Calculated properties

| Compound | Space group | Method | Formation energy from the elements [eV atom⁻¹] |
|---|---|---|---|
| FrO3RbSe | P-3m1, #164 | DFT-r2SCAN | -1.6 |
| AuLa2Si | P21/m, #11 | DFT-r2SCAN | -0.8 |